1. bixbyite In2O3, Bi at the In position (Bi(In)), charge +1, spin 1/2, on the In site with 6 O at a mean 2.19 Å, about C2 symmetry, nucleus: In with 6 O at 2.15 to 2.20 Å, 3.89 Å from the atom with the most spin, mean of 2 alike: HSE06 hybrid DFT (remark: the isotropic part lacks core polarization) ¹¹⁵In isotropic hyperfine constant 16.6 MHz, ¹¹⁵In anisotropic HF coupling A_aniso (A∥ = A_iso + 2A_aniso) 1.28 MHz